Simulation summary

r²SCAN+rVV10//rev-vdW-DF2 gives the reaction Mo((CH3)3CN)2(N(CH3)2)2* → Mo((CH3)3CN)(N(CH3)2)2* + (CH3)3CN* on Mo(110) (remark: this method puts whole depositions too far uphill) a reaction energy (each species adsorbed separately) of -1.80 eV. rev-vdW-DF2//r²SCAN+rVV10 gives the reaction Ru(tmm)(CO)3 → Ru(tmm)(CO)2* + CO* (Ru(tmm)(CO)3 = tricarbonyl(trimethylenemethane)ruthenium) at a full inhibitor layer of isopropanol (bound by iPrOH → C3H7O* + ½ H2; 3.8 per nm²) on bare Ru(0001) (1.57 nm² cell) (remark: not checked against measurements; the inhibitors move aside, over an unknown barrier) a reaction energy (from the separated reactants to the adsorbed products) of -1.47 eV.